Measurements on Mo6Se6 (phase not stated) find a formation enthalpy of -478.4 kJ/mol (298 K, fluorine combustion calorimetry). r²SCAN+rVV10 gives MoSe (P21/m) an E_form of -0.47 eV atom⁻¹.
r2SCAN predicts that LaZrO2 (P21212) has a mass density of 6.09 g/cm^3, a decomposition energy ΔEd (compound minus competing phases) of 126 meV per atom, a cohesion energy of 6.75 eV atom⁻¹ and a density of states at the Fermi energy of 0.22 per eV per atom.
r2SCAN predicts that Ru7Si8 (P1) has a volume of 13.4 Å³/atom.
r2SCAN gives CdZn4O5 (Cmc21) a volume of 12.2 Å³/atom.
PBEsol predicts that the (20-1) facet of VCrCo2Si2 (P21/m) has a surface energy γ of 2.94 J/m².
r²SCAN+U gives Co2Au2O5 (P42mc) an E_form of -0.63 eV atom⁻¹.
r2SCAN gives Ca2CoFe2N3 (Cc) a volume of 13.5 Å³/atom.
r2SCAN gives Ti3VN4 (P63/mmc) (no spin) a calculated band gap Eg of 0.00 eV.
r²SCAN+rVV10 predicts that Te10S2O11 (Pmn21) (nonmagnetic calculation) has a mass density of 5.44 g/cm^3, a cohesion energy of 3.53 eV atom⁻¹ and a density of states at the Fermi energy of 0.136 per eV per atom.
As measured, Fe4N (α) has a formation enthalpy of -2.65 kcal/mol (298 K). PBEsol gives tetrairon nitride (P312) an E_form of -0.08 eV atom⁻¹.
r²SCAN+U+rVV10 predicts that CoSbF6 (P21) has an E_form of -2.40 eV atom⁻¹.
r²SCAN+U predicts that Fe2WO6 (R3m) has a magnetization M of 0.00 μB/atom.
r2SCAN gives GdAG (P-3m1) a B0 of 192 GPa.
r2SCAN predicts that Co2NiAl4 (P4/mmm) has a volume of 12.9 Å³/atom.
r2SCAN predicts that Cu5AuSn2 (Pmm2) has a magnetization M of 0.00 μB/atom.
In the lab, MgAl2O4 (spinel, Fd-3m) shows a bulk modulus of 197.9 GPa (298 K, adiabatic). r2SCAN gives magnesium aluminate (R3m) a B0 of 198 GPa.